DFT results

Within r2SCAN meta-GGA, GeSiON₂ in Cm is found to have a single-crystal elastic constant C44 of 48.9 GPa, a single-crystal elastic constant C55 of 121 GPa, a single-crystal elastic constant C66 of 63.5 GPa, a single-crystal elastic constant C15 of -1.8 GPa, a single-crystal elastic constant C25 of 2.2 GPa and a single-crystal elastic constant C35 of 0.9 GPa. Within r2SCAN meta-GGA, Ba3B2N4 in P212121 is found to have a single-crystal elastic constant C11 of 81.6 GPa, a single-crystal elastic constant C12 of 43.8 GPa, a single-crystal elastic constant C13 of 46.8 GPa, a single-crystal elastic constant C22 of 95.9 GPa, a single-crystal elastic constant C23 of 43.4 GPa and a single-crystal elastic constant C33 of 90.4 GPa. Within r²SCAN+rVV10 and r²SCAN, Au₂CaF₁₂ in C2 is found to have a single-crystal elastic constant C11 of 26.7 GPa, a single-crystal elastic constant C12 of 14.5 GPa, a single-crystal elastic constant C13 of 16.0 GPa, a single-crystal elastic constant C22 of 28.3 GPa, a single-crystal elastic constant C23 of 13.7 GPa and a single-crystal elastic constant C33 of 39.8 GPa. Within r²SCAN+U and HSE06, AlFeCuO₄ in P2₁ is found to have a single-crystal elastic constant C44 of 95.9 GPa, a single-crystal elastic constant C55 of 50.8 GPa, a single-crystal elastic constant C66 of 100 GPa, a single-crystal elastic constant C15 of 8.6 GPa, a single-crystal elastic constant C25 of -16.3 GPa and a single-crystal elastic constant C35 of 19.8 GPa. Within r2SCAN meta-GGA, Ta₂O₅ in Cm is found to have a single-crystal elastic constant C46 of 6.9 GPa. Within r2SCAN meta-GGA, SnGeSiO₆ in P312 is found to have a single-crystal elastic constant C11 of 474 GPa, a single-crystal elastic constant C12 of 172 GPa, a single-crystal elastic constant C13 of 147 GPa, a single-crystal elastic constant C33 of 370 GPa, a single-crystal elastic constant C44 of 149 GPa and a single-crystal elastic constant C15 of -24.0 GPa. Zr₄Sr₄O₁₁ in Pm was studied in r2SCAN meta-GGA, where its single-crystal elastic constant C11 equals 257 GPa, its single-crystal elastic constant C12 equals 85.4 GPa, its single-crystal elastic constant C13 equals 101 GPa, its single-crystal elastic constant C22 equals 213 GPa, its single-crystal elastic constant C23 equals 80.2 GPa and its single-crystal elastic constant C33 equals 266 GPa. β-AlNaO₂ was studied in r2SCAN meta-GGA, where its single-crystal elastic constant C44 equals 64.8 GPa, its single-crystal elastic constant C55 equals 33.7 GPa and its single-crystal elastic constant C66 equals 64.6 GPa. Within r2SCAN meta-GGA, CaGaO₄B in Ccc2 is found to have a single-crystal elastic constant C44 of 14.4 GPa, a single-crystal elastic constant C55 of 35.6 GPa and a single-crystal elastic constant C66 of 29.0 GPa. Within r²SCAN+rVV10 and r²SCAN, ordered Hg₀.₅Zn₀.₅Se in I4̄2d is found to have a single-crystal elastic constant C11 of 77.3 GPa, a single-crystal elastic constant C12 of 53.4 GPa, a single-crystal elastic constant C13 of 52.7 GPa, a single-crystal elastic constant C33 of 73.8 GPa, a single-crystal elastic constant C44 of 28.6 GPa and a single-crystal elastic constant C66 of 29.3 GPa. In₄CdP₄S in R3m was studied in r²SCAN+rVV10 and r²SCAN, where its single-crystal elastic constant C11 equals 117 GPa, its single-crystal elastic constant C12 equals 48.4 GPa, its single-crystal elastic constant C13 equals 41.3 GPa, its single-crystal elastic constant C33 equals 124 GPa, its single-crystal elastic constant C44 equals 25.2 GPa and its single-crystal elastic constant C14 equals -10.3 GPa. Within r2SCAN meta-GGA, AgBO2 in Cc is found to have a single-crystal elastic constant C46 of -6.6 GPa. NH4MnAs3S6 in R3 was studied in r²SCAN and PBEsol+U, where its single-crystal elastic constant C11 equals 56.8 GPa, its single-crystal elastic constant C12 equals 18.5 GPa, its single-crystal elastic constant C13 equals 8.9 GPa, its single-crystal elastic constant C33 equals 26.4 GPa, its single-crystal elastic constant C44 equals 7.9 GPa and its single-crystal elastic constant C14 equals 1.8 GPa. AuAg₅F₄ in Cm was studied in r2SCAN meta-GGA, where its single-crystal elastic constant C11 equals 138 GPa, its single-crystal elastic constant C12 equals 89.4 GPa, its single-crystal elastic constant C13 equals 56.7 GPa, its single-crystal elastic constant C22 equals 102 GPa, its single-crystal elastic constant C23 equals 53.1 GPa and its single-crystal elastic constant C33 equals 93.9 GPa. PbK₂P₄O₁₂ in I4̄ was studied in r2SCAN meta-GGA, where its single-crystal elastic constant C16 equals -4.1 GPa. ZrSrGe₂O₇ in C2 was studied in r2SCAN meta-GGA, where its single-crystal elastic constant C44 equals 64.8 GPa, its single-crystal elastic constant C55 equals 76.8 GPa, its single-crystal elastic constant C66 equals 47.6 GPa, its single-crystal elastic constant C15 equals -4.1 GPa, its single-crystal elastic constant C25 equals 39.8 GPa and its single-crystal elastic constant C35 equals 23.3 GPa.